| Compound | Space group | Case | experiment | Method | Remark | Result |
|---|---|---|---|---|---|---|
| orthorhombic Ga2AlSb3 | Imm2 | at a pressure of 3 GPa | - | PET-MAD-S 1.6+D3(BJ) (machine-learned potential) | without LO-TO splitting | top zone-centre optical mode 342 1/cm |
| RhCo | R-3m | +1% uniaxial strain along [11-20] | - | PBE | - | total magnetic moment per atom 1.17 Bohr magnetons per atom |
| LuYZrTa | Pmm2 | - | - | revTPSS | doubtful: it includes the strain energy of another functional's geometry | ΔH_f 0.17 eV atom⁻¹ |
| Mn2IrCoGe2 | P-6m2 | - | - | AM05 | - | volume per atom 12.9 Å³ per atom |
| Ta3NbO10 | Pmm2 | - | - | PBEsol | - | calculated band gap E_g 1.64 eV |
| TaNb5C6 | P-6 | on the lattice of TaNb5N6 | - | PBE | - | electronic DOS in a window of about ±0.4 eV centered on the Fermi energy 0.572 states/eV per atom |
| Cu2NiSn | Pm | -1% uniaxial strain along [100] | - | PBE | - | electronic DOS in a window of about ±0.2 eV centered on the Fermi energy 0.488 states/eV per atom |
| rock salt silver fluoride | Fm-3m | - | density 7.076 g/cm³ (rock salt (B1)), a = 4.92 Å (cF8) | LDA | - | density 7.668 g/cm^3; average nearest-neighbor distance ⟨d_NN⟩ 2.395 Å; unit-cell parameter a 4.790 Å; avg. NN distance at the Ag site (6 neighbors) 2.395 Å |